Calculated properties

r2SCAN on r2SCAN+rVV10 geometries predicts that a C atom (in CH3; bonded to 3 H, and to 3 Mo of the surface) of the adsorbed product of the step Pt(MeCp)Me3 → Pt(MeCp)Me2* + Me* on clean (110) surface of molybdenum (adsorption density 0.89 nm⁻²) (remark: the product may have lower forms) has a ground-state QTAIM charge of C of -0.62 e, a Bader charge of C with the core hole (hole charge included) of -1.29 e and a Bader electrons gained by the adsorbate upon core-hole creation (overestimates the charge transfer) of 0.70.
r2SCAN on r2SCAN+rVV10 geometries gives a C atom (bonded to 3 H and O; one of 4 alike) of intact adsorbed Hf(OMe)4 on TiN(111), with a full layer of O in the places of the next N, and H on one O in three (coverage 1.08 per nm²) (remark: an idealized termination) a ground-state QTAIM charge of C of 0.52 e and a max–min spread in initial-state C 1s chemical shifts among like atoms of 0.22 eV.
r2SCAN on r2SCAN+rVV10 geometries predicts that a C atom (bonded to 3 C and La; one of 3 alike) of intact adsorbed La(iPrCp)3 on α-cristobalite SiO2(101) with 4.9 single silanols per nm² (coverage 0.61 per nm²) has a ground-state QTAIM charge of C of -0.16 e and a max–min spread in initial-state C 1s chemical shifts among like atoms of 0.20 eV.
r2SCAN predicts that the C_{Al}–Cl_{O} complex in sapphire (Al₂O₃) (charge +2, atom: C with 3 O at 1.29 to 1.30 Å, part of the defect) has a C Bader charge q (ground state) of 2.31 e.
r2SCAN on r2SCAN+rVV10 geometries gives a C atom (bonded to H and 2 C) of gaseous propene (one molecule in free space) a ground-state QTAIM charge of C of -0.16 e and a Bader charge of C with the core hole (hole charge included) of -1.20 e.
r2SCAN on r2SCAN+rVV10 geometries predicts that a C atom (bonded to O and 2 C, and to O of the surface) of intact adsorbed acetylacetone (enol) on (2×2)-O_fcc/Ir(111) at θ_O = 0.25 (adsorption density 0.98 nm⁻²) (remark: a bond of the surface opens) has a ground-state QTAIM charge of C of 1.01 e, a Bader charge of C with the core hole (hole charge included) of -0.05 e and a Bader electrons gained by the adsorbate upon core-hole creation (overestimates the charge transfer) of 1.10.
r2SCAN on r2SCAN+rVV10 geometries gives a C atom (bonded to 2 H and C, and to Cu of the surface; one of 2 alike) of intact adsorbed C2H4 on clean (111) surface of copper (adsorption density 1.14 nm⁻²) a ground-state QTAIM charge of C of -0.19 e, a Bader charge of C with the core hole (hole charge included) of -1.26 e and a Bader electrons gained by the adsorbate upon core-hole creation (overestimates the charge transfer) of 0.81.
r2SCAN on r2SCAN+rVV10 geometries predicts that a C atom (in C2H5O; bonded to 3 H and C) of reacted EtOH (split into C2H5O (on Ga) and H (on N)) on bare GaN (101̄0) substrate (adsorption density 1.01 nm⁻²) (remark: other products may be lower) has a ground-state QTAIM charge of C of -0.04 e, a Bader charge of C with the core hole (hole charge included) of -1.10 e and a Bader electrons gained by the adsorbate upon core-hole creation (overestimates the charge transfer) of 0.16.
r2SCAN on r2SCAN+rVV10 geometries predicts that a C atom (in CH3; bonded to 3 H, and to Si of the surface; one of 2 alike) of reacted InMe3 (split into CH3In (on Si) and 2 × CH3 (on Si)) on H-terminated Si(100)-(2×1) (one H per dimer atom) (adsorption density 0.85 nm⁻²) (remark: other products may be lower) has a ground-state QTAIM charge of C of -0.76 e, a Bader charge of C with the core hole (hole charge included) of -1.43 e and a Bader electrons gained by the adsorbate upon core-hole creation (overestimates the charge transfer) of 0.30.
r2SCAN on r2SCAN+rVV10 geometries gives a C atom (in a molecule with no bond to the surface; bonded to 3 C and Ru; one of 2 alike) of intact adsorbed Ru(EtCp)2 on non-crystalline InGaZnO₄ carrying 6.9 OH per nm² of surface (adsorption density 0.86 nm⁻²) (remark: one small patch, and a learned potential made the glass; the surface is metastable, as it has a lower form) a ground-state QTAIM charge of C of -0.10 e, a Bader charge of C with the core hole (hole charge included) of -1.20 e, a Bader electrons gained by the adsorbate upon core-hole creation (overestimates the charge transfer) of 0.08 and a max–min spread in initial-state C 1s chemical shifts among like atoms of 0.15 eV.
r2SCAN on r2SCAN+rVV10 geometries predicts that a C atom (bonded to 3 H and C) of intact adsorbed EtSH on clean (100) facet of the cubic polymorph of TaN (distorted structure) (adsorption density 0.65 nm⁻²) (remark: the thin slab distorts; the surface is metastable, as it has a lower form; a charge-transfer final state, so the main line may lie higher) has a Bader charge of C with the core hole (hole charge included) of -1.17 e and a Bader electrons gained by the adsorbate upon core-hole creation (overestimates the charge transfer) of 0.72.
r2SCAN on r2SCAN+rVV10 geometries gives a C atom (bonded to H, 2 C and Hf; one of 5 alike) of intact adsorbed HfCp(NMe2)3 on non-crystalline HfO₂ carrying 6.7 OH per nm² of surface (adsorption density 0.84 nm⁻²) (remark: one small patch, and a learned potential made the glass; at best metastable, as a reacted form is lower; a bond of the surface opens) a ground-state QTAIM charge of C of -0.22 e, a Bader charge of C with the core hole (hole charge included) of -1.28 e, a Bader electrons gained by the adsorbate upon core-hole creation (overestimates the charge transfer) of 0.11 and a max–min spread in initial-state C 1s chemical shifts among like atoms of 0.10 eV.
r2SCAN on r2SCAN+rVV10 geometries predicts that a C atom (in C4F3; bonded to 2 F and C) of reacted hexafluorobutadiene (split into 3 × F (on Al and Ru) and C4F3 (on Al and Ru)) on bare RuAl(110) (coverage 1.00 per nm²) (remark: other products may be lower) has a ground-state QTAIM charge of C of 1.05 e, a Bader charge of C with the core hole (hole charge included) of 0.18 e and a Bader electrons gained by the adsorbate upon core-hole creation (overestimates the charge transfer) of 0.86.
r2SCAN on r2SCAN+rVV10 geometries gives a C atom (bonded to 2 H and 2 C; one of 2 alike) of intact adsorbed (benzene)(1,3-cyclohexadiene)ruthenium on Ru(0001)-(2×2) with 0.25 ML of O in hcp sites (adsorption density 0.99 nm⁻²) (remark: the hole is probably overscreened in this small cell) a Bader charge of C with the core hole (hole charge included) of -1.06 e and a Bader electrons gained by the adsorbate upon core-hole creation (overestimates the charge transfer) of 0.38.
r2SCAN on r2SCAN+rVV10 geometries gives a C atom (bonded to 2 H and 2 C; C-C 1.52 to 1.53 Å) of gaseous butylphosphonic acid (BuPO3H2) (isolated molecule) a ground-state QTAIM charge of C of 0.06 e and a Bader charge of C with the core hole (hole charge included) of -1.05 e.
r2SCAN on r2SCAN+rVV10 geometries predicts that a C atom (bonded to H and 2 C) of intact adsorbed acetylacetone (enol) on bare MgO (100) substrate (adsorption density 0.71 nm⁻²) (remark: at best metastable, as a reacted form is lower; less sure, as electrons probably drifted into a level that the hole pulls down) has a Bader charge of C with the core hole (hole charge included) of -1.27 e and a Bader electrons gained by the adsorbate upon core-hole creation (overestimates the charge transfer) of 0.15.
r2SCAN on r2SCAN+rVV10 geometries gives a C atom (in C2H5Zn; bonded to 3 H and C) of the adsorbed product of the step O-H* + ZnEt2 → O-ZnEt* + C2H6 on hydroxylated anatase TiO₂(001) surface (4.7 terminal OH/nm²) (adsorption density 0.78 nm⁻²) (remark: the real surface's full reconstruction is left out; the product may have lower forms) a ground-state QTAIM charge of C of -0.02 e, a Bader charge of C with the core hole (hole charge included) of -1.07 e and a Bader electrons gained by the adsorbate upon core-hole creation (overestimates the charge transfer) of 0.10.
r2SCAN predicts that the Hᵢ–Nᵢ complex in 4H-SiC [P6₃mc] (polytype 4H, defect charge 0, C position with 4-fold Si coordination at 1.88-1.90 Å) has a net atomic charge from Bader analysis for one C atom 0.8 Å from the center of the defect of -0.90 e, a net atomic charge from Bader analysis for one Si atom 1.6 Å from the center of the defect of 2.83 e, a Si Bader charge (mean of 2 atoms, 2.2 Å from defect centre) of 2.75 e, a C Bader charge (mean of 2 atoms, 2.5 Å from defect centre) of -2.72 e, a net atomic charge from Bader analysis for one Si atom 2.6 Å from the center of the defect of 2.84 e and a C Bader charge (mean of 2 atoms, 3.0 Å from defect centre) of -2.73 e.
r2SCAN on r2SCAN+rVV10 geometries gives a C atom (in C6H13S; bonded to 3 H and C) of reacted HexSH (split into C6H13S (on Zr) and H (on O)) on OH-terminated m-ZrO₂(1̄11) (4.5 bridging OH nm⁻²) (adsorption density 0.75 nm⁻²) (remark: other products may be lower) a ground-state QTAIM charge of C of 0.05 e, a Bader charge of C with the core hole (hole charge included) of -1.08 e and a Bader electrons gained by the adsorbate upon core-hole creation (overestimates the charge transfer) of 0.08.
r2SCAN on r2SCAN+rVV10 geometries gives a C atom (in C4H12N2Si; bonded to 3 H and N; one of 4 alike) of reacted SiH2(NMe2)2 (split into C4H12N2Si (on Rh) and 2 × H (on Rh)) on bare Rh(111) (coverage 1.01 per nm²) (remark: other products may be lower) a ground-state QTAIM charge of C of 0.43 e and a max–min spread in initial-state C 1s chemical shifts among like atoms of 0.34 eV.
r2SCAN on r2SCAN+rVV10 geometries predicts that a C atom (bonded to 3 H and Al; one of 3 alike) of intact adsorbed AlMe3 on amorphous Si₃N₄ with areal densities of 4.3 × 10¹⁴ NH₂/cm² and 4.3 × 10¹⁴ NH/cm² (adsorption density 0.86 nm⁻²) (remark: one small patch, and a learned potential made the glass; the surface is metastable, as it has a lower form) has a ground-state QTAIM charge of C of -0.66 e, a Bader charge of C with the core hole (hole charge included) of -1.35 e, a Bader electrons gained by the adsorbate upon core-hole creation (overestimates the charge transfer) of 0.10 and a max–min spread in initial-state C 1s chemical shifts among like atoms of 0.25 eV.
r2SCAN gives the C_{O}–Hᵢ complex in HfZrO₄ (hafnium zirconium oxide) [Pc] (polar orthorhombic phase, Hf and Zr in alternate (001) planes, charge +3, on the O site with 2 Zr at 2.04 to 2.16 Å and 1 Hf at 2.13 Å, atom: C with 1 H at 1.09 Å, 2 O at 1.45 to 1.46 Å, 1 Hf at 2.22 Å and 2 Zr at 2.54 to 2.65 Å, part of the defect) a C Bader charge q (ground state) of 0.42 e.